Computed values

GGA-PBE predicts that PdNiAg₂ (space group Pmmm) (FM) (remark: doubtful) has a DOS near EF (about ±0.4 eV) of 0.945 states/eV per atom and a degree of spin polarisation around EF of -47.96 %.

GGA-PBEsol predicts that HfZrC₂ (space group P4/mmm) (uniaxially strained by -1.2% along [001]) has a DOS near EF (about ±0.2 eV) of 0.143 states/eV per atom, an E_strain of 2.877 meV/atom and a uniaxial stress σ (positive in tension) of -6.107 GPa.

MACE-MPA-0 (machine-learned potential) gives B₃Al₂Sb₅ (space group C2) a θD from the mean sound velocity of 288.7 K.

GGA-PBE gives PbCdSSe (space group Pmm2) a density of 6.524 g/cm³, a ⟨dNN⟩ of 2.743 angstrom, a unit cell dimension a of 4.318 angstrom, a lattice parameter b of 5.747 angstrom, a unit-cell edge length c of 4.417 angstrom and a mean distance between the cadmium site and the 2 closest atoms of 2.567 angstrom.